hydrogen interstitial (H_i) in low-density amorphous InGaZnO4, density 5.53 g/cc (sample #3, 168 atoms) was studied in HSE06 + transition-state theory with r2SCAN prefactors (remark: a learned potential made the glass; the activation energy is too high, to judge by measurements; the highest saddle's energy is only estimated), where its effective activation energy of defect diffusion, charge state +1, 100 to 400 °C equals 1.22 eV and its log10 of the Arrhenius prefactor of the diffusivity in cm²/s for charge +1 between 100 and 400 °C equals -2.7.
Within ωB97M-V//ωB97X-D3(BJ), the fragmentation of gaseous TiS⁺ to Ti⁺ and neutral S (remark: not checked against measurements; unsure, as CCSD(T) disagrees) is found to have a 0 K dissociation energy of 3.96 eV.
the dissociation of adsorbed HCOO into adsorbed HCO and O on Ir(111) was studied in RPBE//rev-vdW-DF2 (remark: not checked against measurements), where its reaction energy with each species adsorbed separately equals 0.61 eV.
initially bare Al(110), after adsorbing 13.3 N per nm² (0.90 nm² cell) was studied in r2SCAN+rVV10 (remark: a rebuilt layer, which a real surface needn't reach; from a provisional projection), where its average ICOHP of the intact Al–Al back bonds before surface modification, for a lifted surface Al that binds 3 added N equals -1.96 eV and its average ICOHP of the intact back bonds to Al after modification, for a lifted surface Al atom bonded to 3 added N equals -0.70 eV.